{"formula": "hexagonal Hf4AuC2S", "sg": "P-6m2, no. 187", "xc": "DFT (PBEsol)", "lowest Γ-point phonon frequency excluding acoustic modes (imaginary reported as negative) [1/cm]": 54.33, "ab-plane electron-phonon resistivity at room temperature [micro-ohm cm]": 40.97, "ρ_ph(300 K) along c [micro-ohm cm]": 116.1, "electron-phonon coupling constant λ": 0.775, "electron mean free path at room temperature [nm]": 3.456}